First-principles data

tetragonal Au3 Ba2 Cu1 Ga4 [P-4m2, no. 115]
functional: DFT (r2SCAN)
Fermi-level density of states g(EF) in the presence of SOC: 0.52 per eV per atom

tetragonal Fe1 Pt1 Zr4 [I422, no. 97]
functional: DFT (r2SCAN)
V/N: 19.9 Å³ per atom

monoclinic Fe1 Ge3 Sc3 [C2/m, no. 12]
functional: DFT (r2SCAN)
stiffness matrix element C11: 186 GPa
stiffness matrix element C12: 59.8 GPa
stiffness matrix element C13: 40.9 GPa
stiffness matrix element C22: 179 GPa
stiffness matrix element C23: 68.2 GPa
stiffness matrix element C33: 194 GPa

CoTi4Te8 [C2/m]
functional: r2SCAN+rVV10
Fermi-level density of states g(EF) in the presence of SOC: 0.47 per eV per atom